Q: What does RPBE+D3 give for tetragonal LaAlGe (space group #109) (+1.5% [110] uniaxial strain)?
A: The electronic density of states near the Fermi level (within about 0.2 eV) is 0.255 states/eV per atom.

Q: What does DFT (PBEsol) give for hcp Ni?
A: The electronic density of states near the Fermi level (within about 0.2 eV) is 1.987 states/eV per atom, the mean Fermi speed is 1.988 10⁵ m/s, the spin polarization near E$_{F}$ is -82.92 % and the maximum local spin moment is 0.643 μ_B.
Experimentally, Ni (fcc, Fm-3m) has an ordered moment of 0.6 μB (for Ni, 0 K, neutron diffraction).

Q: What does AM05 give for ZrNi2 (space group Fd-3m) (at 6 GPa)?
A: The electronic density of states near the Fermi level (within about 0.2 eV) is 1.015 states/eV per atom.

Q: What does optB86b-vdW give for monoclinic W$_{2}$Mo$_{3}$ (space group #12) (+1% [001] uniaxial strain)?
A: The electronic density of states near the Fermi level (within about 0.2 eV) is 0.578 states/eV per atom.

Task: estimate the r2SCAN meta-GGA result for RuCoNiSi6 (space group P3m1).
Answer: electronic density of states near the Fermi level (within about 0.2 eV) 0.323 states/eV per atom

Task: estimate the DFT (PBE) result for tetragonal TiSn$_{2}$ (space group #140).
Answer: electronic density of states near the Fermi level (within about 0.2 eV) 0.783 states/eV per atom

Task: estimate the DFT-LDA result for rhombohedral CMoN₄Nb₄ (space group R3m) (at 7.5 GPa).
Answer: electronic density of states near the Fermi level (within about 0.2 eV) 0.432 states/eV per atom

Task: estimate the PBE+D3(BJ) result for FeNbAs2Cl2 (space group P-6m2) (+2% biaxial strain in the (0001) plane, other dimensions held).
Answer: electronic density of states near the Fermi level (within about 0.2 eV) 0.584 states/eV per atom, spin polarization near E$_{F}$ 24.84 %, maximum local spin moment 0.430 μ_B, energy difference ΔE with respect to the unstrained lattice 6.462 meV atom⁻¹ and mean biaxial stress (tension positive) 2.963 GPa

Task: estimate the DFT (PBE) result for tetragonal MgSnS$_{2}$ (space group #123) (fixed MgPbS$_{2}$ cell).
Answer: electronic density of states near the Fermi level (within about 0.2 eV) 0.052 states/eV per atom

Task: estimate the r2SCAN+rVV10 result for Ti2S3Se (space group P3m1) (+1.5% biaxial strain in the (0001) plane) (remark: doubtful).
Answer: electronic density of states near the Fermi level (within about 0.2 eV) 0.122 states/eV per atom

Task: estimate the optB88-vdW result for trigonal Mn$_{2}$Sb$_{2}$O$_{5}$ (space group #164) (remark: doubtful: the average over energy may be far from the value at the Fermi level itself, and can even change the other way).
Answer: electronic density of states near the Fermi level (within about 0.2 eV) 0.106 states/eV per atom and spin polarization near E$_{F}$ 71.66 %

Q: What does DFT (PBE) give for rhombohedral PbTi$_{2}$NbO$_{6}$ (space group #155)?
A: The electronic density of states near the Fermi level (within about 0.2 eV) is 0.516 states/eV per atom, the spin polarization near E$_{F}$ is 28.27 % and the maximum local spin moment is 0.262 μ_B.

Q: What does DFT-LDA give for tetragonal Zr$_{2}$PtCu (space group #123)?
A: The electronic density of states near the Fermi level (within about 0.2 eV) is 0.978 states/eV per atom.

Q: What does DFT (PBEsol) give for tetragonal La$_{2}$FeScO$_{6}$ (space group #123)?
A: The electronic density of states near the Fermi level (within about 0.2 eV) is 0.400 states/eV per atom and the spin polarization near E$_{F}$ is -77.42 %.

Task: estimate the DFT (PBE) result for rhombohedral Mg$_{6}$As$_{3}$Bi (space group #166) ((0001) in-plane biaxial strain of +1.5%).
Answer: electronic density of states near the Fermi level (within about 0.2 eV) 0.256 states/eV per atom

Task: estimate the WC result for orthorhombic ZrTiSi$_{2}$ (space group #47).
Answer: electronic density of states near the Fermi level (within about 0.2 eV) 0.517 states/eV per atom and mean Fermi speed 4.538 10⁵ m/s

Q: What does DFT (PBE) give for TaNbN2 (space group P-6m2) (-1.2% biaxial strain in the (0001) plane)?
A: The electronic density of states near the Fermi level (within about 0.2 eV) is 0.065 states/eV per atom, the energy difference ΔE with respect to the unstrained lattice is 7.771 meV atom⁻¹ and the mean biaxial stress (tension positive) is -9.389 GPa.

Q: What does DFT (PBE) give for half-Heusler LuAuSn (-1.6% [001] uniaxial strain)?
A: The electronic density of states near the Fermi level (within about 0.2 eV) is 0.079 states/eV per atom, the energy difference ΔE with respect to the unstrained lattice is 1.821 meV atom⁻¹ and the longitudinal stress in uniaxial tension (+) or compression (−) is -1.506 GPa.

Q: What does r2SCAN meta-GGA give for NbOTe (space group Cmmm)?
A: The electronic density of states near the Fermi level (within about 0.2 eV) is 0.644 states/eV per atom.

Task: estimate the DFT (PBEsol) result for trigonal FeNiTe$_{2}$ (space group #164) ((11$\bar{2}$0) in-plane biaxial strain of -3.6%).
Answer: electronic density of states near the Fermi level (within about 0.2 eV) 0.896 states/eV per atom, mean Fermi speed 3.212 10⁵ m/s, energy difference ΔE with respect to the unstrained lattice 32.08 meV atom⁻¹ and mean biaxial stress (tension positive) -8.718 GPa

Task: estimate the PBE+D2 result for cubic Co$_{2}$RuSi (space group #225).
Answer: electronic density of states near the Fermi level (within about 0.2 eV) 1.210 states/eV per atom, mean Fermi speed 2.420 10⁵ m/s, spin polarization near E$_{F}$ -54.18 % and maximum local spin moment 1.398 μ_B

Q: What does DFT (PBE) give for rhombohedral Co$_{3}$NiSi$_{4}$ (space group #146) (+2.4% [0001] uniaxial strain)?
A: The electronic density of states near the Fermi level (within about 0.2 eV) is 0.400 states/eV per atom.

Q: What does DFT-LDA give for hexagonal Mo$_{2}$Ga (space group #194)?
A: The electronic density of states near the Fermi level (within about 0.2 eV) is 0.875 states/eV per atom.

Q: What does revTPSS give for NbN (space group Fm-3m) (at 10 GPa)?
A: The electronic density of states near the Fermi level (within about 0.2 eV) is 0.482 states/eV per atom and the mean Fermi speed is 8.277 10⁵ m/s.

Q: What does DFT-LDA give for trigonal Ru$_{3}$Co$_{2}$Ni (space group #164)?
A: The electronic density of states near the Fermi level (within about 0.2 eV) is 1.663 states/eV per atom and the maximum local spin moment is 0.000 μ_B.

Q: What does r2SCAN meta-GGA give for orthorhombic ZrVSi$_{2}$ (space group #71) (fixed TiVSi$_{2}$ cell)?
A: The electronic density of states near the Fermi level (within about 0.2 eV) is 0.537 states/eV per atom and the mean Fermi speed is 5.233 10⁵ m/s.

Q: What does DFT-LDA give for hexagonal TaAl$_{2}$ (space group #180)?
A: The electronic density of states near the Fermi level (within about 0.2 eV) is 0.699 states/eV per atom.

Q: What does DFT (PBE) give for cubic AlCu (space group #221) (atoms initially in the CsCl-type arrangement)?
A: The electronic density of states near the Fermi level (within about 0.2 eV) is 0.347 states/eV per atom and the mean Fermi speed is 9.031 10⁵ m/s.

Task: estimate the rSCAN result for L10 NiZn (space group #123) ((001) in-plane biaxial strain of -0.8%).
Answer: electronic density of states near the Fermi level (within about 0.2 eV) 0.291 states/eV per atom and mean Fermi speed 7.888 10⁵ m/s

Q: What does DFT (PBEsol) give for Sn2Si3 (space group R-3m)?
A: The electronic density of states near the Fermi level (within about 0.2 eV) is 0.130 states/eV per atom.

Q: What does DFT (PBEsol) give for orthorhombic Ti$_{3}$VSi$_{2}$Ge$_{2}$ (space group #47) (remark: doubtful: the average over energy may be far from the value at the Fermi level itself, and can even change the other way)?
A: The electronic density of states near the Fermi level (within about 0.2 eV) is 0.675 states/eV per atom.

Q: What does revPBE give for cubic K$_{2}$WCl$_{6}$ (space group #225)?
A: The electronic density of states near the Fermi level (within about 0.2 eV) is 1.089 states/eV per atom.